When Pd3AuSn6 (space group R-3m) is calculated with PET-OMAD-S (machine-learned potential), the softest optical mode frequency at q = 0 (negative if unstable) is 37.73 cm⁻¹.
We ran DFT-r2SCAN on a neutral vacancy on the platinum sublattice (site 5 of 5) in TiFePt₁₄ (space group P4/mmm) (32-atom simulation cell) and found that its DOS near E_F (about ±0.4 eV) is 0.920 states/eV per atom, its spin polarisation near the Fermi level is -1.25 %, its total spin moment per cell is 10.23 Bohr magnetons and its largest single-site spin moment (m_max) is 3.601 Bohr magnetons.
When Na4Ag2SbBi (space group Amm2) is calculated with DFT (LDA), the electron effective mass m* is 0.23 m_e.
We ran HSEsol on a (100)-oriented TaNb₆Mo₂ surface (space group C2/m) (4.9 Å thick layer) and found that its calculated band gap is 0.00 eV.
We ran DFT-PBEsol on a (11-20)-oriented Hf₄AuZnN₂ surface (space group P-6m2) (4.8 Å thick layer) and found that its surface energy per unit area is 2.02 J/m2.
When a scandium-for-platinum substitution (site 3 of 3) in Pt₃Al (space group P4/mbm) (1 out of 24) is calculated with DFT-r2SCAN (remark: doubtful: a label or description may not fit the structure that was computed), the substitutional energy is -2.33 eV.
When a (100)-oriented Ca₂ScCu₉ surface (space group C2/m) (12.2 Å thick layer) is calculated with vdW-DF2, the work function φ is 3.61 eV.
When ordered InP₀.₅As₀.₅ (space group P3m1) is calculated with DFT-HSE06, the calculated largest spacing between adjacent energy levels near the Fermi level is 0.758 eV and the calculated energy gap between occupied and unoccupied states is 0.758 eV.